Within PET-OMat-S (machine-learned potential), the (10-10) surface of dhcp Co (space group P63/mmc) (6.5 Å film) is found to have a surface formation energy of 2.28 J m⁻². In experiments on Co (Fm-3m), the mean surface energy is 1.95 J/m² (solid at melting point).
Within DFT (PBE), the (0001) surface plane of β-tin(IV) nitride (3.4 Å thick film) (remark: doubtful: it includes the strain energy of another functional's geometry) is found to have a surface formation energy of 0.92 J m⁻².
The (010) surface plane of orthorhombic TiGeSi (space group Fdd2) (10.8 Å thick film) was studied in DFT (r2SCAN), where its surface formation energy equals 1.85 J m⁻².
Within vdW-DF2, the (100) surface plane of orthorhombic IrPtGeSi (space group Pmn2₁) (3.6 Å thick film) (remark: doubtful: it includes the strain energy of another functional's geometry) is found to have a surface formation energy of 0.68 J m⁻².
The (111) surface of Ir2P (space group Fm-3m) (12.9 Å film) was studied in r2SCAN+rVV10 (remark: doubtful: it includes the strain energy of another functional's geometry), where its surface formation energy equals 2.39 J m⁻².
The (11-20) surface of BaHfN2 (space group R3m) (5.5 Å film) was studied in optB88-vdW, where its surface formation energy equals 1.14 J m⁻².
The (110) surface plane of gallium(III) arsenide (GaAs) (18.3 Å thick film) was studied in DFT (PBE), where its surface formation energy equals 0.57 J m⁻². When it is measured, the surface energy is 0.73 J/m² (single crystal, (110) face, indentation bend fracture).
Within DFT (r2SCAN), the (110) surface of AlSb (space group F-43m) (8.8 Å film) is found to have a surface formation energy of 0.65 J m⁻².
Within PBE+D3(BJ), the (112̄0) surface plane of hexagonal lithium arsenide (Li₃As) (space group P6/mmm) (4.5 Å thick film) is found to have a surface formation energy of 0.65 J m⁻².
Within DFT (PBEsol), the (010) surface plane of orthorhombic Mo₃WSi₈ (space group Immm) (11.7 Å thick film) is found to have a surface formation energy of 2.67 J m⁻².
The (010) surface plane of orthorhombic W₄Mo (space group Fmmm) (9.0 Å thick film) was studied in EAM (force field), where its surface formation energy equals 2.49 J m⁻².
Within DFT (LDA), the (100) surface plane of orthorhombic MgAlB₄ (space group Immm) (4.6 Å thick film) (remark: doubtful: it includes the strain energy of another functional's geometry) is found to have a surface formation energy of 2.87 J m⁻².
The (101̄0) surface plane of rhombohedral NiAu (space group R3̄m) (4.1 Å thick film) was studied in DFT (PBE), where its surface formation energy equals 1.10 J m⁻².
Within DFT (PBEsol), the (110) surface plane of monoclinic V₂W₃ (space group C2/m) (8.2 Å thick film) is found to have a surface formation energy of 3.57 J m⁻².
Within MACE-MPA-0 (machine-learned potential), the (0001) surface of Lu2S3 (space group R-3c) (6.0 Å film) is found to have a surface formation energy of 0.94 J m⁻².
Within PBE+D4, the (112̄0) surface plane of trigonal InGaNSb (space group P3m1) (5.8 Å thick film) is found to have a surface formation energy of 0.56 J m⁻².
The (101̄0) surface plane of hexagonal close-packed iridium (11.9 Å thick film) was studied in MEAM (force field), where its surface formation energy equals 2.86 J m⁻².
The (001) surface plane of cassiterite (stannic oxide) (4.8 Å thick film) was studied in revPBE+D3(BJ), where its surface formation energy equals 2.27 J m⁻².
The (101̄0) surface plane of rhombohedral Co₃Cu₃Al₂ (space group R3̄m) (5.8 Å thick film) was studied in SevenNet-l3i5 (machine-learned potential), where its surface formation energy equals 1.91 J m⁻².
The (111) surface of vacancy-ordered double perovskite Cs2SnBr6 (space group Fm-3m) (6.2 Å film) was studied in PBE+D3 (remark: doubtful: it includes the strain energy of another functional's geometry), where its surface formation energy equals 0.17 J m⁻².
The (110) surface plane of orthorhombic CoNiGeSi (space group Pmm2) (8.9 Å thick film) was studied in DFT (PBEsol), where its surface formation energy equals 1.25 J m⁻².
The (112̄0) surface plane of trigonal GaAlN₂ (space group P3m1) (6.3 Å thick film) was studied in PET-MAD-S 1.6 (machine-learned potential), where its surface formation energy equals 2.16 J m⁻².
The (001) surface plane of monoclinic Ta₆Mo (space group C2/m) (14.5 Å thick film) was studied in DFT (r2SCAN) (remark: doubtful: it includes the strain energy of another functional's geometry), where its surface formation energy equals 2.96 J m⁻².
The (100) surface of MnPBr (space group Pca21) (5.8 Å film) was studied in DFT (PBE) (remark: not the ground state), where its surface formation energy equals 0.01 J m⁻².